{"compound": "RbPb2LaCl8", "space_group": "Pmmm", "method": "r²SCAN+rVV10", "mean atoms-in-molecules (AIM) basin volume for Rb [Å^3]": 24.8, "mean atoms-in-molecules (AIM) basin volume for Pb [Å^3]": 24.1, "mean atoms-in-molecules (AIM) basin volume for La [Å^3]": 20.7, "mean atoms-in-molecules (AIM) basin volume for Cl [Å^3]": 30.5}
{"compound": "C14H13N3O7Zn", "space_group": "P-1", "method": "r²SCAN+rVV10", "mean atoms-in-molecules (AIM) basin volume for N [Å^3]": 10.9, "mean atoms-in-molecules (AIM) basin volume for H [Å^3]": 5.2, "mean atoms-in-molecules (AIM) basin volume for Zn [Å^3]": 9.6, "mean atoms-in-molecules (AIM) basin volume for C [Å^3]": 9.2, "mean atoms-in-molecules (AIM) basin volume for O [Å^3]": 16.5}
{"compound": "Eu1 F6 Fr2 Na1", "space_group": "Fm-3m", "method": "r²SCAN", "mean atoms-in-molecules (AIM) basin volume for Fr [Å^3]": 36.5, "mean atoms-in-molecules (AIM) basin volume for Na [Å^3]": 8.5, "mean atoms-in-molecules (AIM) basin volume for Eu [Å^3]": 14.8, "mean atoms-in-molecules (AIM) basin volume for F [Å^3]": 16.5}
{"compound": "Nb1 Si6 V2", "space_group": "C222", "method": "r²SCAN", "mean atoms-in-molecules (AIM) basin volume for Nb [Å^3]": 13.1, "mean atoms-in-molecules (AIM) basin volume for V [Å^3]": 9.9, "mean atoms-in-molecules (AIM) basin volume for Si [Å^3]": 14.4}
{"compound": "Pb2 Se3 Tl2", "space_group": "C2/m", "method": "r²SCAN+rVV10", "mean atoms-in-molecules (AIM) basin volume for Tl [Å^3]": 31.6, "mean atoms-in-molecules (AIM) basin volume for Pb [Å^3]": 27.7, "mean atoms-in-molecules (AIM) basin volume for Se [Å^3]": 31.3}
{"compound": "Cu1 Mn2 Pd1 Sb2", "space_group": "R3m", "method": "r²SCAN", "mean atoms-in-molecules (AIM) basin volume for Mn [Å^3]": 13.8, "mean atoms-in-molecules (AIM) basin volume for Pd [Å^3]": 20.3, "mean atoms-in-molecules (AIM) basin volume for Cu [Å^3]": 15.3, "mean atoms-in-molecules (AIM) basin volume for Sb [Å^3]": 26.7}
{"compound": "Cl9 Cs3 Np1 Tl2", "space_group": "P-3m1", "method": "r²SCAN+U", "mean atoms-in-molecules (AIM) basin volume for Cs [Å^3]": 44.7, "mean atoms-in-molecules (AIM) basin volume for Tl [Å^3]": 30.7, "mean atoms-in-molecules (AIM) basin volume for Np [Å^3]": 18.2, "mean atoms-in-molecules (AIM) basin volume for Cl [Å^3]": 37.8}
{"compound": "rock-salt cerium monotelluride", "method": "r²SCAN+rVV10", "mean atoms-in-molecules (AIM) basin volume for Ce [Å^3]": 23.8, "mean atoms-in-molecules (AIM) basin volume for Te [Å^3]": 41.9}
{"compound": "bismuth(III) fluoride (BiF3)", "space_group": "Imm2", "method": "r²SCAN+rVV10", "mean atoms-in-molecules (AIM) basin volume for Bi [Å^3]": 17.3, "mean atoms-in-molecules (AIM) basin volume for F [Å^3]": 12.9}
{"compound": "Ag1 Ge2 La1 Pd1", "space_group": "I-4m2", "method": "r²SCAN", "mean atoms-in-molecules (AIM) basin volume for La [Å^3]": 22.2, "mean atoms-in-molecules (AIM) basin volume for Pd [Å^3]": 20.3, "mean atoms-in-molecules (AIM) basin volume for Ag [Å^3]": 19.0, "mean atoms-in-molecules (AIM) basin volume for Ge [Å^3]": 19.5}
{"compound": "NaSi2P3", "space_group": "C2", "method": "r²SCAN", "mean atoms-in-molecules (AIM) basin volume for Na [Å^3]": 10.5, "mean atoms-in-molecules (AIM) basin volume for Si [Å^3]": 8.8, "mean atoms-in-molecules (AIM) basin volume for P [Å^3]": 32.3}
{"compound": "Sc2Co3Ni", "space_group": "R-3m", "method": "r²SCAN", "mean atoms-in-molecules (AIM) basin volume for Sc [Å^3]": 10.7, "mean atoms-in-molecules (AIM) basin volume for Co [Å^3]": 15.0, "mean atoms-in-molecules (AIM) basin volume for Ni [Å^3]": 15.6}
{"compound": "H8 Li2 Ni1 Sr1", "space_group": "P-3m1", "method": "r²SCAN", "mean atoms-in-molecules (AIM) basin volume for Li [Å^3]": 3.4, "mean atoms-in-molecules (AIM) basin volume for Sr [Å^3]": 19.2, "mean atoms-in-molecules (AIM) basin volume for Ni [Å^3]": 11.3, "mean atoms-in-molecules (AIM) basin volume for H [Å^3]": 9.3}
{"compound": "YCoAl4", "space_group": "Cmcm", "method": "r²SCAN", "mean atoms-in-molecules (AIM) basin volume for Y [Å^3]": 15.7, "mean atoms-in-molecules (AIM) basin volume for Co [Å^3]": 28.6, "mean atoms-in-molecules (AIM) basin volume for Al [Å^3]": 14.4}
{"compound": "grumiplucite (Bi2HgS4)", "method": "r²SCAN+rVV10", "mean atoms-in-molecules (AIM) basin volume for Bi [Å^3]": 22.9, "mean atoms-in-molecules (AIM) basin volume for Hg [Å^3]": 23.4, "mean atoms-in-molecules (AIM) basin volume for S [Å^3]": 27.1}
{"compound": "In1 Mg8 Pt2", "space_group": "C2/m", "method": "r²SCAN", "mean atoms-in-molecules (AIM) basin volume for Mg [Å^3]": 7.6, "mean atoms-in-molecules (AIM) basin volume for Pt [Å^3]": 52.4, "mean atoms-in-molecules (AIM) basin volume for In [Å^3]": 52.5}
{"compound": "Rb3La3PaSe8", "space_group": "R-3m", "method": "r²SCAN+rVV10", "mean atoms-in-molecules (AIM) basin volume for Rb [Å^3]": 29.5, "mean atoms-in-molecules (AIM) basin volume for La [Å^3]": 22.5, "mean atoms-in-molecules (AIM) basin volume for Pa [Å^3]": 21.7, "mean atoms-in-molecules (AIM) basin volume for Se [Å^3]": 41.2}
{"compound": "Al2 Hg1 Se3", "space_group": "C2/m", "method": "r²SCAN+rVV10", "mean atoms-in-molecules (AIM) basin volume for Hg [Å^3]": 27.8, "mean atoms-in-molecules (AIM) basin volume for Al [Å^3]": 6.4, "mean atoms-in-molecules (AIM) basin volume for Se [Å^3]": 38.3}
{"compound": "V6W5Al", "space_group": "Immm", "method": "r²SCAN", "mean atoms-in-molecules (AIM) basin volume for V [Å^3]": 10.5, "mean atoms-in-molecules (AIM) basin volume for W [Å^3]": 19.5, "mean atoms-in-molecules (AIM) basin volume for Al [Å^3]": 11.9}
{"compound": "Au3 Ba2 Cu1 Ge4", "space_group": "P-4m2", "method": "r²SCAN", "mean atoms-in-molecules (AIM) basin volume for Ba [Å^3]": 24.9, "mean atoms-in-molecules (AIM) basin volume for Cu [Å^3]": 16.7, "mean atoms-in-molecules (AIM) basin volume for Au [Å^3]": 25.2, "mean atoms-in-molecules (AIM) basin volume for Ge [Å^3]": 19.8}
{"compound": "Hf1 In1 O6 Ru1", "space_group": "P42nm", "method": "r²SCAN", "mean atoms-in-molecules (AIM) basin volume for In [Å^3]": 11.5, "mean atoms-in-molecules (AIM) basin volume for Hf [Å^3]": 10.1, "mean atoms-in-molecules (AIM) basin volume for Ru [Å^3]": 9.8, "mean atoms-in-molecules (AIM) basin volume for O [Å^3]": 12.9}
{"compound": "Ag2 Au4 Ga1", "space_group": "Cmmm", "method": "r²SCAN", "mean atoms-in-molecules (AIM) basin volume for Ag [Å^3]": 17.7, "mean atoms-in-molecules (AIM) basin volume for Au [Å^3]": 20.1, "mean atoms-in-molecules (AIM) basin volume for Ga [Å^3]": 12.2}
{"compound": "Mo1 Nb1 Te4", "space_group": "C2/m", "method": "r²SCAN+rVV10", "mean atoms-in-molecules (AIM) basin volume for Nb [Å^3]": 15.3, "mean atoms-in-molecules (AIM) basin volume for Mo [Å^3]": 16.4, "mean atoms-in-molecules (AIM) basin volume for Te [Å^3]": 32.6}
{"compound": "La5IrSb2", "space_group": "Pnma", "method": "r²SCAN+rVV10", "mean atoms-in-molecules (AIM) basin volume for La [Å^3]": 26.1, "mean atoms-in-molecules (AIM) basin volume for Ir [Å^3]": 35.1, "mean atoms-in-molecules (AIM) basin volume for Sb [Å^3]": 41.2}
{"compound": "chromic sulphate (Cr2(SO4)3)", "space_group": "P21/c", "method": "r²SCAN+U", "mean atoms-in-molecules (AIM) basin volume for Cr [Å^3]": 7.7, "mean atoms-in-molecules (AIM) basin volume for S [Å^3]": 3.3, "mean atoms-in-molecules (AIM) basin volume for O [Å^3]": 14.6}
{"compound": "Ca1 Ni2 P2 Sc1", "space_group": "P-3m1", "method": "r²SCAN", "mean atoms-in-molecules (AIM) basin volume for Ca [Å^3]": 13.1, "mean atoms-in-molecules (AIM) basin volume for Sc [Å^3]": 10.5, "mean atoms-in-molecules (AIM) basin volume for Ni [Å^3]": 15.2, "mean atoms-in-molecules (AIM) basin volume for P [Å^3]": 21.5}
{"compound": "Hg1 O5 P1 Tl1", "space_group": "C2/c", "method": "r²SCAN", "mean atoms-in-molecules (AIM) basin volume for Tl [Å^3]": 15.4, "mean atoms-in-molecules (AIM) basin volume for Hg [Å^3]": 19.8, "mean atoms-in-molecules (AIM) basin volume for P [Å^3]": 2.9, "mean atoms-in-molecules (AIM) basin volume for O [Å^3]": 14.5}
{"compound": "TeSe2", "space_group": "C2", "method": "r²SCAN+rVV10", "mean atoms-in-molecules (AIM) basin volume for Te [Å^3]": 31.4, "mean atoms-in-molecules (AIM) basin volume for Se [Å^3]": 27.5}
{"compound": "Dy1 Pr3 S8 Tl4", "space_group": "R-3m", "method": "r²SCAN+rVV10", "mean atoms-in-molecules (AIM) basin volume for Tl [Å^3]": 30.4, "mean atoms-in-molecules (AIM) basin volume for Pr [Å^3]": 19.8, "mean atoms-in-molecules (AIM) basin volume for Dy [Å^3]": 16.1, "mean atoms-in-molecules (AIM) basin volume for S [Å^3]": 30.4}
{"compound": "Ba2 Cu1 O6 Sb1", "space_group": "I4/mmm", "method": "r²SCAN", "mean atoms-in-molecules (AIM) basin volume for Ba [Å^3]": 21.4, "mean atoms-in-molecules (AIM) basin volume for Cu [Å^3]": 8.6, "mean atoms-in-molecules (AIM) basin volume for Sb [Å^3]": 8.9, "mean atoms-in-molecules (AIM) basin volume for O [Å^3]": 12.6}
{"compound": "Ba1 Eu1 Sn1", "space_group": "Pnma", "method": "r²SCAN", "mean atoms-in-molecules (AIM) basin volume for Ba [Å^3]": 33.8, "mean atoms-in-molecules (AIM) basin volume for Eu [Å^3]": 26.9, "mean atoms-in-molecules (AIM) basin volume for Sn [Å^3]": 58.8}
{"compound": "Fe2 Si3 Y1", "space_group": "Cmcm", "method": "r²SCAN", "mean atoms-in-molecules (AIM) basin volume for Y [Å^3]": 15.3, "mean atoms-in-molecules (AIM) basin volume for Fe [Å^3]": 12.5, "mean atoms-in-molecules (AIM) basin volume for Si [Å^3]": 15.5}